1. V3Pd4 (space group P6/mmm), neutral V-on-Pd antisite (14-fold site), 28-atom cell: r2SCAN meta-GGA average outward displacement of the defect's nearest neighbors -0.023 Å, largest atomic shift in the host crystal 0.069 Å
2. Ni4Cu3Al (space group Pmm2), neutral Ni-on-Cu antisite defect (site 2 of 3), simulation box of 32 atoms: r2SCAN meta-GGA average outward displacement of the defect's nearest neighbors -0.011 Å, largest atomic shift in the host crystal 0.044 Å
3. TaNb3P4 (space group P1), neutral P monovacancy (site 3 of 5), simulation box of 32 atoms: r2SCAN meta-GGA average outward displacement of the defect's nearest neighbors 0.019 Å, largest atomic shift in the host crystal 0.062 Å
4. CdHg7S3Te5 (space group P1), neutral Hg monovacancy (site 4 of 7), simulation box of 32 atoms: r2SCAN meta-GGA average outward displacement of the defect's nearest neighbors -0.184 Å, largest atomic shift in the host crystal 0.359 Å
5. CoCr2SSe3 (space group P1), neutral Se monovacancy (site 2 of 3), simulation box of 28 atoms: DFT (PBEsol) (remark: doubtful) average outward displacement of the defect's nearest neighbors 0.192 Å, largest atomic shift in the host crystal 0.258 Å
6. MnS2 (space group Pm), neutral S monovacancy (site 4 of 4), simulation box of 24 atoms: rVV10 average outward displacement of the defect's nearest neighbors 0.381 Å, largest atomic shift in the host crystal 0.476 Å
7. TaRh7 (space group Fm-3m), neutral Ta-on-Rh antisite defect (next to 12 Rh), simulation box of 32 atoms: r2SCAN meta-GGA average outward displacement of the defect's nearest neighbors 0.012 Å, largest atomic shift in the host crystal 0.012 Å
8. YMn2Ga2C (space group P4/mmm), neutral C monovacancy, simulation box of 24 atoms: r2SCAN meta-GGA average outward displacement of the defect's nearest neighbors 0.069 Å, largest atomic shift in the host crystal 0.093 Å
9. Ti3MnPt12 (space group P4/mmm), neutral Pt monovacancy (site 3 of 5), simulation box of 32 atoms: DFT (PBEsol) average outward displacement of the defect's nearest neighbors -0.036 Å, largest atomic shift in the host crystal 0.063 Å
10. TaW3SSe7 (space group Cm), neutral Se monovacancy (site 3 of 7), simulation box of 24 atoms: r2SCAN+D3(BJ) average outward displacement of the defect's nearest neighbors -0.129 Å, largest atomic shift in the host crystal 0.162 Å
11. LuSi2NbO8 (space group I-4), neutral Si monovacancy (site 1 of 2), simulation box of 60 atoms: HSE06 hybrid DFT average outward displacement of the defect's nearest neighbors 0.131 Å, largest atomic shift in the host crystal 0.203 Å
12. SrLaAuSTe2 (space group Cmcm), neutral La-on-Au antisite defect, simulation box of 36 atoms: r2SCAN meta-GGA average outward displacement of the defect's nearest neighbors 0.190 Å, largest atomic shift in the host crystal 0.706 Å